r2SCAN+rVV10 gives Bi3TeS2 (No. 164) a Bader partial charge averaged over Bi sites of 0.77 e, a Bader partial charge averaged over Te sites of -0.48 e and a Bader partial charge averaged over S sites of -0.91 e.
r2SCAN predicts that Sr2CaAu4Sn3 (No. 115) has a Bader partial charge averaged over Sr sites of 1.44 e, a Bader partial charge averaged over Ca sites of 1.36 e, a Bader partial charge averaged over Au sites of -1.13 e and a Bader partial charge averaged over Sn sites of 0.10 e.
r2SCAN gives CuAu4ZnAl2 (No. 166) a Bader partial charge averaged over Cu sites of 0.31 e, a Bader partial charge averaged over Au sites of -1.18 e, a Bader partial charge averaged over Zn sites of 0.61 e and a Bader partial charge averaged over Al sites of 1.89 e.
r2SCAN+rVV10 gives SrLaAgSeS2 (No. 63) a Bader partial charge averaged over Ag sites of 0.15 e, a Bader partial charge averaged over Sr sites of 1.56 e, a Bader partial charge averaged over La sites of 1.87 e, a Bader partial charge averaged over Se sites of -1.11 e and a Bader partial charge averaged over S sites of -1.23 e.
r2SCAN gives Y2CuS4 (No. 11) a Bader partial charge averaged over Y sites of 2.03 e, a Bader partial charge averaged over Cu sites of 0.48 e and a Bader partial charge averaged over S sites of -1.13 e.
r2SCAN+rVV10 gives KCrP2SeS6 (No. 5) a Bader partial charge averaged over K sites of 0.87 e, a Bader partial charge averaged over Cr sites of 1.42 e, a Bader partial charge averaged over P sites of 1.45 e, a Bader partial charge averaged over Se sites of -0.29 e and a Bader partial charge averaged over S sites of -0.81 e.
r2SCAN+rVV10 predicts that SrAg2BiSb (No. 129) has a Bader partial charge averaged over Sr sites of 1.45 e, a Bader partial charge averaged over Ag sites of -0.28 e, a Bader partial charge averaged over Bi sites of -0.20 e and a Bader partial charge averaged over Sb sites of -0.69 e.
r2SCAN predicts that WMnRh6 (P4/mmm) has a Bader partial charge averaged over W sites of 1.15 e, a Bader partial charge averaged over Mn sites of 0.91 e and a Bader partial charge averaged over Rh sites of -0.34 e.
r2SCAN gives Ni5SnB (No. 123) a Bader partial charge averaged over Ni sites of -0.06 e, a Bader partial charge averaged over Sn sites of 0.59 e and a Bader partial charge averaged over B sites of -0.29 e.
r2SCAN gives Ni2TiIn (Fm-3m) a Bader partial charge averaged over Ni sites of -0.74 e, a Bader partial charge averaged over Ti sites of 1.39 e and a Bader partial charge averaged over In sites of 0.09 e.
r2SCAN gives Nb2V2W3 (C2/m) a Bader partial charge averaged over Nb sites of 0.46 e, a Bader partial charge averaged over V sites of 0.57 e and a Bader partial charge averaged over W sites of -0.69 e.
r2SCAN predicts that Gd4Zr3O12 (P1) has a Bader partial charge averaged over Gd sites of 2.15 e, a Bader partial charge averaged over Zr sites of 2.67 e and a Bader partial charge averaged over O sites of -1.38 e.